| formula | system | functional | remark | solute contribution to the specific grain boundary resistance [fΩ m²] | resistance–area product (RA) [fΩ m²] | electron reflection coefficient R (mean) [%] | Landauer conductance divided by cross-sectional area [×10¹⁵ S/m²] |
|---|---|---|---|---|---|---|---|
| CsCl-type NiAl Σ3 (111)[1-10] symmetric tilt boundary with Mn replacing Al | solute coverage 7.04 atoms/nm² | PBEsol + Landauer transport | the same calculation in r2SCAN missed its lab check on pure metals' clean boundaries; what a magnetic solute adds depends strongly on the functional; may not be converged | 0.705 | 1.38 | 60.0 | 0.4337 |
| substitutional Mg (on Si) at the (011) twin interface in Strukturbericht C54 TiSi2 | solute coverage 0.88 nm⁻², axes a < b < c | PBEsol + Landauer transport | the same calculation in r2SCAN missed its lab check on pure metals' clean boundaries; the solute hardly binds there; the solute's site lies off the boundary plane; may not be converged | 0.147 | 0.930 | 36.2 | 0.3897 |
| H at the symmetric (10-12)[1-210] tilt GB in Ru (hcp) | interstitial occupancy, solute areal density of 1.46×10¹⁴ cm⁻² | PBEsol + Landauer transport | the same calculation in r2SCAN missed its lab check on pure metals' clean boundaries | -0.003 | 0.540 | 48.4 | 0.8954 |
| Cl at the Σ3 (111)[1-10] STGB in bcc Mo | sitting substitutionally on Mo positions, solute excess counted as 1.45 solute atoms per nm² | PBEsol + Landauer transport | the same calculation in r2SCAN missed its lab check on pure metals' clean boundaries; may not be converged | 0.068 | 0.841 | 51.3 | 0.6100 |
| Ag at the Σ3 (111)[1-10] symmetric tilt grain boundary (coherent twin) in fcc Cu | substituting for Cu, 3.01 solute atoms per nm² | r2SCAN + Landauer transport | this method missed its lab check on pure metals' clean boundaries; the solute hardly binds there; the solute's site lies off the boundary plane; may not be converged | 0.0294 | 0.0545 | 5.73 | 1.052 |
| chlorine at a coherent Σ3 (111)[1-10] twin boundary in face-centered cubic iridium | sitting substitutionally on Ir positions, solute excess counted as 3.12 solute atoms per nm² | r2SCAN + Landauer transport | this method missed its lab check on pure metals' clean boundaries; may not be converged | 0.256 | 0.354 | 40.1 | 1.132 |
| fcc Al Σ3(112)[1-10] symmetric tilt GB with Ti solute | sitting substitutionally on Al positions, solute excess counted as 1.28 solute atoms per nm² | PBEsol + Landauer transport | the same calculation in r2SCAN missed its lab check on pure metals' clean boundaries; the solute changed the boundary's structure; may not be converged | 0.136 | 0.432 | 39.2 | 0.9083 |
| Ru-site W in the Σ5 (310)/[001] symmetric tilt GB of RuAl with the CsCl structure | solute coverage 1.18 atoms/nm² | PBEsol + Landauer transport | the same calculation in r2SCAN missed its lab check on pure metals' clean boundaries; may not be converged | -0.010 | 2.24 | 74.6 | 0.3332 |